Calculated properties

Q: What does RPBE give for Ru in No. 194?
A: The cohesion energy is 5.98 eV per atom.
When Ru (hcp, P63/mmc) is measured, the cohesive energy is 6.615 eV per atom (0 K).

Q: What does rev-vdW-DF2 give for Al in No. 225?
A: The cohesion energy is 3.35 eV per atom.
Experiment gives Al (Fm-3m) a cohesive energy of 3.25 eV per atom (heat of atomization).

Q: What does r2SCAN+rVV10 give for Mo in No. 229?
A: The cohesion energy is 5.99 eV per atom.
As measured, it has a cohesive energy of 157 kcal/mol (300 K).

Task: estimate the GGA-PBEsol result for Zr in P63/mmc.
Answer: cohesion energy 6.79 eV per atom
Measurements on Zr (hexagonal, P63/mmc) find a cohesive energy of 6.25 eV per atom.

Task: estimate the RPBE result for Pb in Fm-3m.
Answer: cohesion energy 2.50 eV per atom
In the lab, it shows a cohesive energy of 195 kJ/mol (298 K).

Q: What does r2SCAN+rVV10 give for Os in No. 194?
A: The cohesion energy is 8.56 eV per atom.
As measured, it has a cohesive energy of 189 kcal/mol.

Task: estimate the rev-vdW-DF2 result for Ag in No. 225.
Answer: cohesion energy 2.77 eV per atom
In the lab, it shows a cohesive energy of 68 kcal/mol (at 0 K).